DFT results

Formula; Method; Remark; Result
amorphous GeAsSbSe (atomic ratio Ge:As:Sb:Se = 9:10:11:70); r²SCAN with HSE06's shift; a learned potential made the glass; index of refraction at 1550 nm 2.807
amorphous Si–Zn–O (25.7 at.% Si, 11.5 at.% Zn and 62.8 at.% O); r²SCAN with HSE06's shift; a learned potential made the glass; "calculated band gap energy by the Tauc method 4.67 eV; index of refraction at 633 nm 1.568"
amorphous Si62B38 oxynitride with 30% N; r²SCAN+rVV10; a learned potential made the glass; "volumetric mass density 2.310 g cm⁻³; E 90.9 GPa; average cation coordination number 3.59; average nearest-neighbor bond length 1.583 Å; formation energy per atom (E_form) -2.19 eV per atom"
amorphous Zr–Hf–Al–O (14.3 at.% Zr, 11.2 at.% Hf, 9.4 at.% Al and 65.1 at.% O); r2SCAN meta-GGA; a learned potential made the glass; total dielectric constant (electronic + ionic) 17.4
amorphous In–Zn–Sn–Hf–O (24.8 at.% In, 9.8 at.% Zn, 4.1 at.% Sn, 2 at.% Hf and 59.3 at.% O); r2SCAN meta-GGA; a learned potential made the glass; total dielectric constant (electronic + ionic) 16.4
amorphous Si64N36 at 2.684 g/cm³; r²SCAN+rVV10; a learned potential made the glass; "E 174 GPa; average coordination number 3.62; average nearest-neighbor bond length 1.999 Å; formation energy per atom (E_form) -0.513 eV per atom; p -1.1 GPa"
amorphous Sn–Ga–Mg–W–O (22.8 at.% Sn, 6.6 at.% Ga, 2.8 at.% Mg, 2.4 at.% W and 65.5 at.% O); r2SCAN meta-GGA; a learned potential made the glass; total dielectric constant (electronic + ionic) 14.8
amorphous GaGeSeS (atomic ratio Ga:Ge:Se:S = 8:30:44:18); HSE06 hybrid DFT; a learned potential made the glass; calculated Eg excluding tail states 2.32 eV
amorphous Fe61Co14Ga14Ta11; r2SCAN meta-GGA; a learned potential made the glass; "volumetric mass density 9.315 g cm⁻³; average coordination number 12.4; average nearest-neighbor bond length 2.624 Å; formation energy per atom (E_form) 0.0498 eV per atom"
amorphous Sn–In–Zn–Ga–O (17.1 at.% Sn, 11 at.% In, 6.8 at.% Zn, 3 at.% Ga and 62 at.% O); r2SCAN meta-GGA; a learned potential made the glass; total dielectric constant (electronic + ionic) 14.9
amorphous Hf33Al30Y24Ta13 oxide; r²SCAN+rVV10; a learned potential made the glass; "volumetric mass density 6.756 g cm⁻³; E 139 GPa; average cation coordination number 5.90; average nearest-neighbor bond length 2.085 Å; formation energy per atom (E_form) -3.53 eV per atom"
amorphous Zr65W35 oxide; r²SCAN+rVV10; a learned potential made the glass; "volumetric mass density 5.753 g cm⁻³; E 86.0 GPa; average cation coordination number 5.96; average nearest-neighbor bond length 2.042 Å; formation energy per atom (E_form) -3.05 eV per atom"